Calculated properties

compound  symmetry  case  theory  result  observed
zinc aluminate spinel  -  (111) plane strained biaxially by +2.4%  PBEsol+D3(BJ)  computed smallest direct gap 3.501 eV  -
ordered CdSe0.5Te0.5  Cm, monoclinic  in the unit cell of Sn2SeTe  DFT-LDA  computed smallest direct gap 0.603 eV  -
Si3As4  P-43m  -  WC  computed smallest direct gap 0.464 eV  -
Be3Hg3SeTe5  P3m1  -  HSE06 hybrid DFT  computed smallest direct gap 0.506 eV; hole mass (harmonic mean over directions) 0.240 m_e  -
MgSnHfO4  Imma  -  HSE06 hybrid DFT  computed smallest direct gap 2.388 eV  -
ordered GaP0.6As0.4  C2, monoclinic  -  DFT-LDA  computed smallest direct gap 1.127 eV  GaP0.6As0.4 (alloy, F-43m): smallest direct gap 2.16 eV (polycrystal, 1e+17 carriers per cm³, 300 K, electroreflectance)
lithium calcium lutetium fluoride (LiCaLuF6)  P3, trigonal  -  HSE06 hybrid DFT  computed smallest direct gap 10.26 eV  -
Be2Si2SbAs3  C2, monoclinic  -  HSE06 hybrid DFT  computed smallest direct gap 1.405 eV; median energy of the optical transitions 5.112 eV  -
gallium aluminum indium nitride (Ga4AlInN6)  Cmmm, orthorhombic  +0.8% [001] uniaxial strain  evGW0@r2SCAN  computed smallest direct gap 2.544 eV  -
Hf2NbVO8F2  Cm, monoclinic  -  HSE12s  computed smallest direct gap 5.006 eV  -
lead cadmium bromide (Pb2CdBr6)  P-31m, trigonal  -1.5% axial strain along [11-20] at fixed cross-section  HSE06 hybrid DFT  computed smallest direct gap 3.635 eV  -
NaGeBiTe3  P3m1, trigonal  -  DD-r2SCANH  computed smallest direct gap 1.470 eV  -
C3H12AlN  R3m, rhombohedral  -  RS-DDH  computed smallest direct gap 8.781 eV  -
C4Cl3CoO4Pb  R3, rhombohedral  in the unit cell of C4Cl3CoO4Sn  optB88-vdW+U  computed smallest direct gap 2.302 eV  -
CsPdO6I  P312, trigonal  -  DD-r2SCANH  computed smallest direct gap 4.009 eV  -
Pd2TeSeO6  Cm, monoclinic  -1% [010] uniaxial strain  HSE06 hybrid DFT  computed smallest direct gap 2.638 eV; hole mass (harmonic mean over directions) 2.152 m_e  -